silver (Ag) [Im-3m] was studied in PBE+D3(BJ), where its mean density of states in a window of roughly ±0.2 eV centred on E_F equals 0.280 states/eV per atom, its average Fermi velocity equals 13.78 10⁵ m/s and its energy relative to fcc equals 35.63 meV atom⁻¹.